DFT results

Crystal; Case; Functional; Remark; Result
monoclinic (P21/c) HfO2 with Si on 3.12% of the cation sites and Ti on 3.12% of the cation sites; stress-free, one quasi-random Hf30SiTiO64 cell; HSE06; -; "mean static permittivity (at fixed strain) 17.7; lowest principal static permittivity (at fixed strain) 14.8; middle principal static permittivity (at fixed strain) 17.9; highest principal static permittivity (at fixed strain) 20.4"
monoclinic (P21/c) Hf0.5Zr0.5O2 with Zn on 3.12% of the cation sites and compensating vacancies on 1.56% of the O sites; clamped to the polar phase's (001) plane at -2% biaxial strain, in its own lowest orientation, one quasi-random Zr16Hf15ZnO63 cell; r2SCAN; not checked against measurements; "mean static permittivity (at fixed strain) 17.9; static permittivity normal to the film (at fixed strain, with its long axis along the film's normal and its twofold axis in the film's plane) 15.6; mean optical permittivity 4.70; lowest principal static permittivity (at fixed strain) 15.1; middle principal static permittivity (at fixed strain) 19.0; highest principal static permittivity (at fixed strain) 19.6"
polar orthorhombic ZrO2 (No. 29) with Y on 12.5% of cation sites, filling adjacent cation planes perpendicular to the b axis one after another, and compensating vacancies on 3.12% of O sites; relaxed lattice, Zr28Y4O62 simulation cell; HSE06; the polar phase is strongly distorted; "mean static permittivity (at fixed strain) 26.8; mean optical permittivity 4.52; static permittivity along the long axis a (at fixed strain) 21.9; static permittivity along b (at fixed strain) 27.0; static permittivity along the polar axis c (at fixed strain) 31.6"
P21/c monoclinic phase of ZrO2 with Ce dopants occupying 3.12% of cation sites; σ = 0, single SQS configuration, Zr31CeO64; HSE06; -; "mean static permittivity (at fixed strain) 19.6; lowest principal static permittivity (at fixed strain) 16.7; middle principal static permittivity (at fixed strain) 20.3; highest principal static permittivity (at fixed strain) 22.0"
HfO2 (polar orthorhombic Pca2₁) doped with Al on 6.25% of the cation sublattice and charge-balanced by vacancies on 1.56% of O sites; (001) film, +2% biaxial strain, one Hf30Al2O63 SQS; r²SCAN+rVV10; not checked against measurements; "mean static permittivity (at fixed strain) 24.5; static permittivity normal to the film (at fixed strain) 26.0; mean optical permittivity 4.61; static permittivity along the long axis a (at fixed strain) 19.7; static permittivity along b (at fixed strain) 27.7; static permittivity along the polar axis c (at fixed strain) 26.0"
polar orthorhombic (Pca21) HfO2 with Co on 6.25% of the cation sites and compensating vacancies on 3.12% of the O sites; stress-free, one quasi-random Hf30Co2O62 cell; PBEsol; -; "mean static permittivity (at fixed strain) 22.1; static permittivity along the long axis a (at fixed strain) 19.8; static permittivity along b (at fixed strain) 23.4; static permittivity along the polar axis c (at fixed strain) 23.2"
monoclinic P21/c Hf0.5Zr0.5O2; ε_xx = ε_yy = 0% referred to the polar phase's (111) plane, this phase's own lowest-energy orientation, one SQS realization, Hf16Zr16O64; LDA; "not checked against measurements; the monoclinic phase is strongly distorted"; "mean static permittivity (at fixed strain) 23.5; static permittivity normal to the film (at fixed strain, with its long axis at about 55° to the film's normal, its twofold axis at about 55° to the film's normal and the normal within its acute angle) 21.0; mean optical permittivity 5.12; lowest principal static permittivity (at fixed strain) 16.2; middle principal static permittivity (at fixed strain) 22.5; highest principal static permittivity (at fixed strain) 31.6"
Hf0.5Zr0.5O2 in the polar orthorhombic Pca2_1 structure with Sc replacing 6.25% of the cations and O vacancies on 1.56% (compensating) and 3.12% (uncompensated) of the O sites; σ = 0, single SQS configuration, Hf15Zr15Sc2O61; r2SCAN; not checked against measurements; "mean static permittivity (at fixed strain) 23.7; mean optical permittivity 5.22; static permittivity along the long axis a (at fixed strain) 20.5; static permittivity along b (at fixed strain) 24.9; static permittivity along the polar axis c (at fixed strain) 25.8"
tetragonal (P42/nmc) HfO2 with Sc on 6.25% of the cation sites and Nb on 6.25% of the cation sites; stress-free, one quasi-random Hf28Sc2Nb2O64 cell; LDA; "the same calculation in r2SCAN+rVV10 missed its lab check; the tetragonal cell is distorted, and is tetragonal only on average; the cell is held, and may deform if free; linear only in small fields; functionals disagree widely"; "mean static permittivity (at fixed strain) 48.9; lowest principal static permittivity (at fixed strain) 19.3; middle principal static permittivity (at fixed strain) 54.8; highest principal static permittivity (at fixed strain) 72.7"
perovskite BaZrO3; (110) film at -2% biaxial strain, space group Imma, pseudocubic axes a ≤ b, single domain at 0 K and fixed strain; r²SCAN+rVV10 with PBEsol's Born charges and ε∞; not checked against measurements; "mean static permittivity 39.3; static permittivity normal to the film 43.3; static permittivity along a 42.7; static permittivity along b 42.6; static permittivity along c 32.6"
t-phase (P42/nmc) Hf0.5Zr0.5O2 with an uncompensated O-vacancy concentration of 1.56% of O sites; ε_xx = ε_yy = -2% referred to the polar phase's (001) plane, this phase's own lowest-energy orientation, one SQS realization, Hf16Zr16O63; PBEsol; "the same calculation in r2SCAN+rVV10 missed its lab check; functionals disagree widely"; "mean static permittivity (at fixed strain) 62.5; static permittivity normal to the film (at fixed strain, with its fourfold axis along the film's normal) 18.7; lowest principal static permittivity (at fixed strain) 18.7; middle principal static permittivity (at fixed strain) 70.7; highest principal static permittivity (at fixed strain) 98.1"
HfO2 (polar orthorhombic, No. 29) doped with Sc and W on 6.25% and 3.12% of the cation sites respectively; σ = 0, single SQS configuration, Hf29Sc2WO64; HSE06; -; "mean static permittivity (at fixed strain) 21.7; static permittivity along the long axis a (at fixed strain) 18.8; static permittivity along b (at fixed strain) 23.6; static permittivity along the polar axis c (at fixed strain) 22.7"